Simulation summary

Q: What does rev-vdW-DF2 give for PbTiCSn in P3m1 (at 4 GPa)?
A: The N(E) within ~0.4 eV of E_F is 0.581 states/eV per atom.